DFT (r2SCAN) gives UNiOs₂ [P4/mmm, tetragonal] a G of 117 GPa and a Young's modulus E of 306 GPa.